DFT results

compound	case	theory	remark	result
elementary step P2* → 2P* on the Ir(111) surface	-	harmonic transition-state theory on RPBE//rev-vdW-DF2	-	log10(kf/s⁻¹) at 200 °C 11.8; log10(kf/s⁻¹) at 300 °C 11.9; log10(kf/s⁻¹) at 400 °C 12.0; log10 of the reverse reaction rate per site in s⁻¹ at unit coverages and 300 °C 2.6
CH3O(a) → HCHO(a) + H(a) on the Si-terminated (112) face of the tetragonal polymorph of MoSi2	-	harmonic transition-state theory on RPBE//rev-vdW-DF2	-	log10(kf/s⁻¹) at 200 °C -5.7; log10(kf/s⁻¹) at 300 °C -2.5; log10(kf/s⁻¹) at 400 °C -0.3; log10 of the reverse reaction rate per site in s⁻¹ at unit coverages and 300 °C 2.1
surface reaction Al(CH3)2Cl* + TiF4* ⟶ Al(CH3)2ClF* + TiF3* on the Al-terminated Al3Ti(110) slab	-	harmonic transition-state theory on optB88-vdW//rev-vdW-DF2	the same calculation in rev-vdW-DF2 missed its lab check on barriers; an adsorbate has partly split; only an estimate, as no saddle converged	log10(kf/s⁻¹) at 200 °C, per site at unit coverages 1.0; log10(kf/s⁻¹) at 300 °C, per site at unit coverages 2.9; log10(kf/s⁻¹) at 400 °C, per site at unit coverages 4.2
CC(O)O* → CO2* + C* on Ru(0001)	-	harmonic transition-state theory on r2SCAN+rVV10//rev-vdW-DF2	the same calculation in rev-vdW-DF2 missed its lab check on barriers	log10(kf/s⁻¹) at 200 °C 8.7; log10(kf/s⁻¹) at 300 °C 9.5; log10(kf/s⁻¹) at 400 °C 10.1; log10 of the reverse reaction rate per site in s⁻¹ at unit coverages and 300 °C 5.1
elementary step N2* → 2N* on the Mo(111) surface	-	harmonic transition-state theory on rev-vdW-DF2	this method missed its lab check on barriers	log10(kf/s⁻¹) at 200 °C 11.6; log10(kf/s⁻¹) at 300 °C 11.9; log10(kf/s⁻¹) at 400 °C 12.0; log10 of the reverse reaction rate per site in s⁻¹ at unit coverages and 300 °C -3.4; log10 of the reactive sticking probability at 300 °C 0.0
N(CH3)2 transfer from adsorbed Al(N(CH3)2)2Cl to the Al-terminated Al3Ta(110) surface to leave adsorbed Al(N(CH3)2)Cl	-	harmonic transition-state theory on optB88-vdW//rev-vdW-DF2	the same calculation in rev-vdW-DF2 missed its lab check on barriers	log10(kf/s⁻¹) at 200 °C 3.0; log10(kf/s⁻¹) at 300 °C 4.8; log10(kf/s⁻¹) at 400 °C 6.0; log10 of the reverse reaction rate per site in s⁻¹ at unit coverages and 300 °C 7.4; log10 of the reactive sticking probability at 300 °C 0.0
reaction Rh(acac)3* + O* → Rh(acac)2* + CH3C(O)2CHC(CH3)O* on Rh(111) precovered with 5.1 O per nm²	1.57 nm² cell, acac: acetylacetonate	harmonic transition-state theory on r2SCAN+rVV10//rev-vdW-DF2	the same calculation in rev-vdW-DF2 missed its lab check on clean surfaces' barriers; the barrier may be too low, as DFT didn't follow the whole path; DFT didn't follow the whole path; the slab's lower magnetic state isn't used; may be too fast, as any rise to the separated fragments isn't counted	log10(kf/s⁻¹) at 200 °C, per site at unit coverages -5.9; log10(kf/s⁻¹) at 300 °C, per site at unit coverages -2.4; log10(kf/s⁻¹) at 400 °C, per site at unit coverages 0.0
CH3CC* dissociation to CH2CC* + H* on Ni-terminated δ-Ni2Si(100) (cell axes ordered b < a < c)	-	harmonic transition-state theory on rev-vdW-DF2	this method missed its lab check on barriers	log10(kf/s⁻¹) at 200 °C 3.2; log10(kf/s⁻¹) at 300 °C 4.6; log10(kf/s⁻¹) at 400 °C 5.6; log10 of the reverse reaction rate per site in s⁻¹ at unit coverages and 300 °C 8.7
reaction CO* → C* + O* on Ru/Si-terminated CsCl-type RuSi(110)	-	harmonic transition-state theory on rev-vdW-DF2	this method missed its lab check on barriers; a much lower path may exist	log10(kf/s⁻¹) at 200 °C -17.4; log10(kf/s⁻¹) at 300 °C -12.3; log10(kf/s⁻¹) at 400 °C -8.6; log10 of the reverse reaction rate per site in s⁻¹ at unit coverages and 300 °C -2.7; log10 of the reactive sticking probability at 300 °C -13.1
the reaction Co(tmeda)Cl2* + SiCl3* → Co(tmeda)Cl* + SiCl4* on Co/Si-terminated CoSi(100)	tmeda: tetramethylethylenediamine	harmonic transition-state theory on optB88-vdW//rev-vdW-DF2	the same calculation in rev-vdW-DF2 missed its lab check on barriers; the saddle has no imaginary mode on a rigid slab; the barrier may be far too high, as the path may not begin at the reactant's lowest pose	log10(kf/s⁻¹) at 200 °C, per site at unit coverages -6.7; log10(kf/s⁻¹) at 300 °C, per site at unit coverages -3.1; log10(kf/s⁻¹) at 400 °C, per site at unit coverages -0.6; log10 of the reverse reaction rate per site in s⁻¹ at unit coverages and 300 °C 9.2
surface reaction Al(Me-amd)(CH3)(ads) → Al(Me-amd)(ads) + CH3(ads) on Al3Sc(111) (Al/Sc termination)	Me-amd: N,N'-dimethylacetamidinate	harmonic transition-state theory on rev-vdW-DF2	this method missed its lab check on barriers	log10(kf/s⁻¹) at 200 °C 1.7; log10(kf/s⁻¹) at 300 °C 3.6; log10(kf/s⁻¹) at 400 °C 5.0; log10 of the reverse reaction rate per site in s⁻¹ at unit coverages and 300 °C 8.6
reaction HI* → H* + I* on Al-terminated θ-CuAl2(001) precovered with 10.9 F per nm²	supercell area of 1.46 nm²	harmonic transition-state theory on r2SCAN+rVV10//rev-vdW-DF2	the same calculation in rev-vdW-DF2 missed its lab check on clean surfaces' barriers; the surface itself rearranges; the layer rearranges into a lower form than its reference; the layer has a lower arrangement that the search missed; counts from the reactant's rearranged layer; the top may be too high, as its layer is in a higher form than the reactant's; the search may have missed a lower arrangement of the layer; may include a further rebuilding of the surface; only an estimate, as no saddle converged	log10(kf/s⁻¹) at 200 °C 13.0; log10(kf/s⁻¹) at 300 °C 13.1; log10(kf/s⁻¹) at 400 °C 13.1
CH2CH(ads) → CH2(ads) + CH(ads) on TiSi(210) (Si termination, cell axes b < c < a)	-	harmonic transition-state theory on RPBE//rev-vdW-DF2	-	log10(kf/s⁻¹) at 200 °C -2.7; log10(kf/s⁻¹) at 300 °C 0.1; log10(kf/s⁻¹) at 400 °C 2.0; log10 of the reverse reaction rate per site in s⁻¹ at unit coverages and 300 °C 1.4
Al(CH3)3* → Al(CH3)2* + CH3* on Ni(111)	-	harmonic transition-state theory on RPBE//rev-vdW-DF2	it probably has a faster way to split; no saddle, as the path falls straight to the products	log10(kf/s⁻¹) at 200 °C 12.3; log10(kf/s⁻¹) at 300 °C 12.2; log10(kf/s⁻¹) at 400 °C 12.2; log10 of the reverse reaction rate per site in s⁻¹ at unit coverages and 300 °C 8.9; log10 of the reactive sticking probability at 300 °C -4.5
reaction chain-C6* → CCCCC* + C* on Si-terminated PtSi(011) (axes b < a < c)	chain-C6: a chain of bare carbon atoms	harmonic transition-state theory on optB88-vdW//rev-vdW-DF2	the same calculation in rev-vdW-DF2 missed its lab check on barriers	log10(kf/s⁻¹) at 200 °C -15.6; log10(kf/s⁻¹) at 300 °C -10.8; log10(kf/s⁻¹) at 400 °C -7.4; log10 of the reverse reaction rate per site in s⁻¹ at unit coverages and 300 °C 5.5
CH3C(ads) → CH2C(ads) + H(ads) on Si-terminated TaSi2(10-12)	-	harmonic transition-state theory on rev-vdW-DF2	this method missed its lab check on barriers	log10(kf/s⁻¹) at 200 °C 5.4; log10(kf/s⁻¹) at 300 °C 6.7; log10(kf/s⁻¹) at 400 °C 7.7; log10 of the reverse reaction rate per site in s⁻¹ at unit coverages and 300 °C 7.0